| compound | space group | system | functional | result | observed |
|---|---|---|---|---|---|
| HfGe₂TiO₈ | C2/m, no. 12 | - | DFT-r2SCAN | electron band mass 0.55 m₀ | - |
| Ag₃Pt | Pnnm, no. 58 | - | EAM (force field) | bulk elastic modulus 137 GPa | - |
| HfWCSi | R3m | +1.6% biaxial strain in the (0001) plane, other dimensions held | DFT-r2SCAN | computed band gap 0.00 eV | - |
| SnNbSe₂Te₂ | - | sheet | revPBE | computed band gap 0.00 eV | - |
| cubic zinc telluride | - | (001) plane strained biaxially by +0.8% | bond-order (force field) | strain energy 0.708 meV per atom; average in-plane stress (σxx + σyy)/2 (tensile > 0) 0.509 GPa | - |
| CuNa₃I₄ | R3̄m, no. 166 | under 1 GPa pressure | MACE-MPA-0 (machine-learned potential) | cell volume per atom 30.1 Å³/atom | - |
| nickel(II) selenide (NiSe) | F4̄3m, no. 216 | cell parameters taken from CuSe | DFT-PBEsol | elastic stiffness coefficient c44 20.82 GPa; maximum site-projected spin moment 0.000 μ_B; Hill-averaged Poisson ratio 0.380; longitudinal wave speed cL in a polycrystal 3.884 km/s; transverse wave speed cT in a polycrystalline solid 1.707 km/s; Debye temperature derived from elastic moduli 212.0 K | - |
| SrCaRu2O6 | I-42m | - | MACE-MPA-0 (machine-learned potential) | lowest optical phonon frequency at Γ (imaginary shown as negative) -123.3 cm-1 | - |
| Hf₂CaSrO₆ | Amm2, no. 38 | - | DFT-PBEsol | directionally averaged hole effective mass (harmonic mean) 0.904 m₀ | - |
| Nb₂CN | Amm2, no. 38 | - | DFT-PBE | cell volume per atom 11.1 Å³/atom | - |
| cadmium(II) chloride (CdCl₂) | P4̄m2, no. 115 | - | PBE+D3(BJ) | ρ 3.546 g/cc; mean nearest-neighbour distance 2.492 Å; lattice parameter a 4.045 Å; closest interatomic contact involving cadmium 2.492 Å | CdCl2 (R-3m): density = 4.047 g/cm³ (298 K, specific gravity) |
| germanium(II) chloride (GeCl₂) | - | sheet | PET-OMAD-S (machine-learned potential) | lowest optical phonon frequency at Γ (imaginary shown as negative) 41.29 cm-1 | - |
| GaB₅N₄P₂ | Cm, no. 8 | under 1 GPa pressure | GFN1-xTB (tight binding) | cell volume per atom 12.0 Å³/atom | - |
| AlGaN₂ | P3m1, no. 156 | (0001) plane strained biaxially by +1.5% | DFT-PBE | strain along the (0001) plane normal -0.699 % | - |
| MoW₃S₃Se₅ | P3m1, no. 156 | (0001) plane strained biaxially by -2.4% | CHGNet 0.3.0+D3(BJ) (machine-learned potential) | cell volume per atom 18.4 Å³/atom | - |
| LuAgV4O12 | P-1 | -0.5% biaxial strain in the (001) plane | DFT-PBEsol | lattice parameter a 5.537 Å; lattice parameter b 7.060 Å; lattice constant c 7.165 Å; ρ 4.308 g/cc; mean nearest-neighbour distance 1.760 Å; minimum first-shell distance around O 1.617 Å | - |